First-principles data

Within vdW-DF2, benzotriazole adsorbed on bare Ru(0001) (coverage 0.99 per nm², intact) is found to have a shortest N(adsorbate)-Ru(surface) bond length of 2.20 Å.